Calculated properties

GFN1-xTB (tight binding) run on Ti7CN6 (R-3m), +2.4% uniaxial strain along [0001] finished: strain energy per atom = 4.841 meV per atom, σ (uniaxial, tension positive) = 6.725 GPa
r²SCAN run on magnesium arsenide (Pn-3m), +2.4% biaxial strain in the (001) plane finished: strain energy per atom = 9.293 meV per atom, half-trace of the in-plane stress tensor (compression negative) = 2.568 GPa
Tersoff (force field) run on SiGe (Cm), +3% shear strain between [010] and [001] finished: strain energy per atom = 2.994 meV per atom, shear stress τ = 1.499 GPa
GFN1-xTB (tight binding) run on ordered Ga0.875Al0.125P0.25As0.75 (R3), +2.4% biaxial strain in the (0001) plane, other dimensions held finished: strain energy per atom = 10.54 meV per atom, half-trace of the in-plane stress tensor (compression negative) = 3.086 GPa
SevenNet-l3i5 (machine-learned potential) run on manganese dioxide (P4_2nm), -1% biaxial strain in the (001) plane finished: strain energy per atom = 1.634 meV per atom, half-trace of the in-plane stress tensor (compression negative) = -2.779 GPa
r²SCAN run on Ga2AlSb3 (Pm), +2% uniaxial strain along [001] finished: strain energy per atom = 3.501 meV per atom, σ (uniaxial, tension positive) = 1.955 GPa
SevenNet-l3i5 (machine-learned potential) run on ordered W0.75Mo0.25O3 (I4mm), +1.2% biaxial strain in the (001) plane finished: strain energy per atom = 5.928 meV per atom, half-trace of the in-plane stress tensor (compression negative) = 5.444 GPa
PET-OMat-S (machine-learned potential) run on BiNb2SbS4 (P-3m1), +1% biaxial strain in the (0001) plane, other dimensions held finished: strain energy per atom = 2.882 meV per atom, half-trace of the in-plane stress tensor (compression negative) = 2.077 GPa
r²SCAN run on CdHgS2 (P3m1), +2.4% biaxial strain in the (10-10) plane finished: strain energy per atom = 6.695 meV per atom, half-trace of the in-plane stress tensor (compression negative) = 1.817 GPa
PBEsol run on ordered Hg0.5Zn0.5S (P3m1), -1.2% biaxial strain in the (0001) plane finished: strain energy per atom = 2.295 meV per atom, half-trace of the in-plane stress tensor (compression negative) = -1.291 GPa
PBEsol run on SrBi2O6 (P-31m), -3% uniaxial strain along [0001] finished: strain energy per atom = 3.202 meV per atom, σ (uniaxial, tension positive) = -1.882 GPa
PBEsol run on ordered Cd0.5Zn0.5S0.75Se0.25 (R3m), +3% uniaxial strain along [0001] finished: strain energy per atom = 5.682 meV per atom, σ (uniaxial, tension positive) = 2.859 GPa
PET-MAD-S 1.6+D3(BJ) (machine-learned potential) run on stannite Cu2CdSnSe4 (I-42m), +1% uniaxial strain along [110] finished: strain energy per atom = 0.414 meV per atom, σ (uniaxial, tension positive) = 0.561 GPa
RPBE run on tantala (Cmmm), -1% biaxial strain in the (100) plane finished: strain energy per atom = 4.411 meV per atom, half-trace of the in-plane stress tensor (compression negative) = -4.934 GPa
MACE-MPA-0 (machine-learned potential) run on NaSc2AuO4 (C2/m), -2.4% uniaxial strain along [100] finished: strain energy per atom = 4.193 meV per atom, σ (uniaxial, tension positive) = -3.400 GPa
MACE-MPA-0 (machine-learned potential) run on ordered Rb0.5K0.5LaTe2 (C2/m), +1% uniaxial strain along [001] finished: strain energy per atom = 0.562 meV per atom, σ (uniaxial, tension positive) = 0.443 GPa
MACE-MPA-0 (machine-learned potential) run on HfWO5 (Pmm2), +1% biaxial strain in the (001) plane finished: strain energy per atom = 3.755 meV per atom, half-trace of the in-plane stress tensor (compression negative) = 4.030 GPa
Stillinger-Weber (force field) run on ordered CdS0.2Se0.4Te0.4 (R3m), +1% uniaxial strain along [0001] finished: strain energy per atom = 0.702 meV per atom, σ (uniaxial, tension positive) = 0.766 GPa
CHGNet 0.3.0 (machine-learned potential) run on PdCo2NiO4 (P2/m), -1.5% biaxial strain in the (100) plane finished: strain energy per atom = 2.187 meV per atom, half-trace of the in-plane stress tensor (compression negative) = -2.401 GPa
MACE-MPA-0 (machine-learned potential) run on Th3Tl5 (Cmcm), +1% biaxial strain in the (001) plane, other dimensions held finished: strain energy per atom = 2.740 meV per atom, half-trace of the in-plane stress tensor (compression negative) = 1.477 GPa
MACE-MPA-0 (machine-learned potential) run on CsCl-type osmium monosilicide, +1.5% shear strain between [110] and [001] finished: strain energy per atom = 0.600 meV per atom, shear stress τ = 0.999 GPa
PBEsol run on NaCO2 (P21/c), +0.5% uniaxial strain along [010] finished: strain energy per atom = 0.047 meV per atom, σ (uniaxial, tension positive) = 0.387 GPa
MACE-MPA-0 (machine-learned potential) run on Ge2Si3O10 (C2), +1% biaxial strain in the (001) plane, other dimensions held finished: strain energy per atom = 1.147 meV per atom, half-trace of the in-plane stress tensor (compression negative) = 0.835 GPa
PET-MAD-S 1.6 (machine-learned potential) run on cubic calcium fluoride, +1% biaxial strain in the (111) plane, other dimensions held finished: strain energy per atom = 1.610 meV per atom, half-trace of the in-plane stress tensor (compression negative) = 1.840 GPa
SevenNet-0 (machine-learned potential) run on Ti2NbVS8 (Pmmm), +4.5% shear strain between [010] and [100] finished: strain energy per atom = 4.559 meV per atom, shear stress τ = 1.658 GPa
PET-OMat-S (machine-learned potential) run on Fe2Ni (P-3m1), +0.75% biaxial strain in the (10-10) plane finished: strain energy per atom = 1.062 meV per atom, half-trace of the in-plane stress tensor (compression negative) = 1.947 GPa
MACE-MPA-0 (machine-learned potential) run on MgCu2-type ZrFe2, -1.5% uniaxial strain along [110] finished: strain energy per atom = 1.775 meV per atom, σ (uniaxial, tension positive) = -2.556 GPa
PBE run on lead(II) chloride (Fm-3m), +3% uniaxial strain along [110] finished: strain energy per atom = 1.770 meV per atom, σ (uniaxial, tension positive) = 0.693 GPa
GFN1-xTB (tight binding) run on ordered Ge0.5Si0.5C (P3m1), +2% biaxial strain in the (0001) plane finished: strain energy per atom = 12.50 meV per atom, half-trace of the in-plane stress tensor (compression negative) = 8.220 GPa
PBE run on KMgP (P4/nmm), -3% biaxial strain in the (110) plane finished: strain energy per atom = 10.70 meV per atom, half-trace of the in-plane stress tensor (compression negative) = -2.371 GPa
MACE-MPA-0 (machine-learned potential) run on LiCdPO4 (I-4), +1.6% biaxial strain in the (110) plane finished: strain energy per atom = 1.736 meV per atom, half-trace of the in-plane stress tensor (compression negative) = 1.248 GPa
PBE+D3(BJ) run on TiF2Br2 (Cmmm), +0.8% biaxial strain in the (010) plane finished: strain energy per atom = 1.167 meV per atom, half-trace of the in-plane stress tensor (compression negative) = 1.141 GPa